According to PET-MAD-S 1.6 (machine-learned potential), CsTe2O6 (R-3m) ((11-20) plane strained biaxially by -1%) (remark: doubtful) has an energy difference ΔE with respect to the unstrained lattice of 2.421 meV per atom and an average in-plane stress (σ_xx + σ_yy)/2 (tensile > 0) of -2.516 GPa.
According to r2SCAN, tetrataenite (FeNi) (P = 10 GPa) has a mean density of states in a window of roughly ±0.2 eV centred on E_F of 0.555 states/eV per atom, a mean Fermi speed of 5.242 10⁵ m/s, a spin polarization around the Fermi energy of -49.68 % and a largest local magnetic moment (spin contribution) of 2.835 μB. In the lab, Fe0.5Ni0.5 (alloy, Fm-3m) at ambient pressure shows an ordered moment of 2.6 μB (for Fe, neutron diffraction and magnetometry).
At the PBE+D2 level, Nb2O3Se (P3m1) ((0001) plane strained biaxially by +3%, remaining dimensions unchanged) shows a mean density of states in a window of roughly ±0.2 eV centred on E_F of 0.998 states/eV per atom.
At the PBE+D3(BJ) level, WMo2S6 (Cm) shows a d_min(W–first shell) of 2.400 Å and a longest W bond length in the first coordination shell of 2.402 Å.
According to r2SCAN, LaYPt4Si4 (Cmmm) has a volume per atom of 18.2 Å³ per atom.
According to GW (G0W0 from PBE), HgMgSeTe (R3m) ([11-20], [0001] shear strain component = +4.5%) has a calculated band gap of 0.85 eV.
According to r2SCAN, VCoSi (F-43m) (remark: doubtful) has a hole effective mass m_h* harmonically averaged over directions of 0.720 m0.
At the r2SCAN+D3(BJ) level, W3NbS4Te4 (P3m1) ((0001) plane strained biaxially by +2.4%) shows a lattice strain Δd/d_0 of the (0001) planes of -0.911 %.